formula  case  theory  remark  ¹⁷O NMR quadrupolar coupling parameter C_Q [MHz]
amorphous phase of InGaZnO4 (3 K/ps quench)  O atom (bonded to 1 Ga and 2 Zn; 2.99 Å from the defect) at an O vacancy (charge 0; the missing O was bonded to 1 Ga and 3 Zn; nearest metals Ga at 1.6 Å, Zn at 1.8 Å, Zn at 1.8 Å, Zn at 3.1 Å and Ga at 3.4 Å)  LAK on r2SCAN geometries  such values missed their lab check; a learned potential made the glass  4.86